| Crystal | Symmetry | Case | Method | Result |
|---|---|---|---|---|
| CaPdPtGe2(100) | I-4m2 | t_film = 6.4 Å | DFT (PBEsol) | density of states within about 0.2 eV of the Fermi energy 0.433 states/eV per atom |
| Mo2Si | I4/mcm | Ta_Mo center, 1 of 16 replaced | hybrid DFT (HSE06) | substitutional energy -0.66 eV |